Computed values

compound  space group  system  functional  CBM depth below vacuum [eV]
BiRbF6  R-3  (11-20)-oriented surface, 15.7 Å thin film  r2SCAN+SOC  6.33
ordered Rb0.2K0.8F  -  thin (110)-oriented layer, around 11 Å thick, {321} surface in the parent cubic setting, substitutional Tl on the outermost K sites  LDA  1.76
rhombohedral BaCeO3  R-3c  (11-20) surface, 6.2 Å film  PBEsol  2.74
BaO  -  thin (10-10)-oriented layer, ~8 Å thick  r2SCAN  0.80